First-principles data

| formula | symmetry | system | theory | result |
|---|---|---|---|---|
| Ca2Ru2O7 | Fd-3m | - | r2SCAN+SOC | magnetocrystalline anisotropy constant 0.22 MJ/m³; E_MCA 0.090 meV per magnetic atom |
| Ba-Pd-Au compound Ba8PdAu2 | C2/m | 197Au Mössbauer effect | DFT-r2SCAN | Au quadrupole splitting -0.73 mm/s; principal EFG component V_zz at the Au site -6.79 ×10²¹ V/m²; EFG asymmetry parameter η at the Au site 0.19 |
| InAlSb2 | I-42d | interstitial H | DD-RSH-CAM | ε(1+/1−) − E_v 0.60 eV; E_c − ε(1+/1−) 0.82 eV |
| Rh-Pd-Au compound RhPd8Au2 | C2/m | - | DFT-r2SCAN | principal EFG component V_zz at the Au site -2.07 ×10²¹ V/m²; EFG asymmetry parameter η at the Au site 0.14; magnitude of e²qQ/h at the Au site 27.4 MHz; highest ν_NQR(Au) 13.8 MHz |